DFT results

## aqueous oxidation of the Si-Si bond of Si(OH)3-SiH2BH3⁻ (a cluster model of boron-doped silicon) by HO2⁻, reactants plus 3 explicit H2O, etchant conc. 1 M, multistep oxidative route
ωB97M-V/C-PCM//B3LYP-D4 results
remark: this method missed its lab check; continuum solvation is poor at so high a charge
Gibbs energy of the reactant complex relative to the separated reactants (25 °C): 2.0 kJ/mol
Gibbs energy of the first transition state relative to the separated reactants (Si-O forms, 25 °C): 50.3 kJ/mol
Gibbs energy of the intermediate relative to the separated reactants (adduct, 25 °C): 23.9 kJ/mol
Gibbs energy of the second transition state relative to the separated reactants (Si-O forms, Si-Si breaks, O-O breaks and H transfer, 25 °C): 52.2 kJ/mol
Gibbs energy of the product complex relative to the separated reactants (25 °C): -554.2 kJ/mol

## m-HfO2, Al substituting for Hf paired with Sn substituting for Hf, charge 0, spin 1/2, about C1 symmetry, nucleus: Al with 6 O at 1.85 to 2.11 Å, part of the defect, 2.11 Å from the atom with the most spin
DD-PBE0 on HSE06 geometries results
remark: a lower, rearranged state exists; the isotropic part lacks core polarization
isotropic ²⁷Al hyperfine coupling a: -14.8 MHz
axial ²⁷Al hyperfine coupling b (A∥ = a + 2b): 0.85 MHz